r2SCAN molecular dynamics gives the recoil ejection of SiH2 from the surface of HCl-modified H-Si(111) (originally one H on each top Si, 1.7 HCl/nm² added) (kick along the outward normal to the group SiH2 as a whole, which has 2 Si-Si bonds to the surface and whose Si lies 0.93 Å below the highest atom, 1.15 nm² cell at 0 K, one trajectory after a recoil of 6.658 eV) a peak restoring force F_max on SiH2 of 3.45 eV/Å, a SiH2 displacement along the outward normal at peak force of 1.13 angstrom, a polar ejection angle θ of SiH2 at the moment of escape of 7 deg, a lateral kinetic energy of SiH2 as it clears the surface of 0.01 eV, a kinetic energy of SiH2 in its center-of-mass frame as it clears the surface of 0.00 eV and a lattice kinetic energy as the departing SiH2 clears the slab of 0.45 eV.
BEEF-vdW on rev-vdW-DF2 geometries predicts that an ordered monolayer of the thiol C4H10S (R-SH → RS* + H*, R = butyl, H* on a surface anion) on bare anatase TiO2(101) (3.45 molecules per nm², 2 per cell) (remark: not checked against measurements; protons moved, so the layer isn't quite the equation's product) has a ΔE_rxn per molecule (vs uncoated surface + gas, negative if favourable) of -0.64 eV.